{"formula": "gallium nitride (GaN)", "case": "P atom occupying a N lattice site paired with interstitial N, charge +1, C1 symmetry, local vibrational mode: the 4th highest of 6 found about its light atoms, mostly of atoms other than the defect's P and N, in a phonon gap", "xc": "r2SCAN", "remark": "its lab check passed, but had no case like this", "harmonic wavenumber shift Δν for ¹⁵N-for-¹⁴N substitution at one nitrogen atom 1.78 Å from the defect's phosphorus [1/cm]": -9.0}